Simulation summary

According to ωB97M-V/C-PCM//B3LYP-D4 with no outer waters, the solution-phase reaction C<sub>9</sub>H<sub>7</sub>NO + [TiO(OH)<sub>4</sub>]²⁻ → H<sub>2</sub>O + [TiO(C<sub>9</sub>H<sub>6</sub>NO)(OH)<sub>3</sub>]²⁻ (solvent: water) (ligand, in any protonation state: 8-hydroxyquinolinate) (remark: not checked against measurements, and ωB97M-V/SMD's mean absolute error on binding constants is 9.3 log units) has a log K<sub>eq</sub> at 25 °C of 5.1.
According to BEEF-vdW on rev-vdW-DF2 geometries, an ordered monolayer of the carboxylic acid C12H25NO2 (R-COOH → RCOO* + ½ H2, R = 11-aminoundecyl) on clean Ta(110) (3.72 molecules per nm², 2 per cell) (remark: not checked against measurements; a carboxylate has bent over, and binds through its carbon too) has an average reaction energy per adsorbate (uncoated surface and gas as reference, negative = favourable) of -3.71 eV.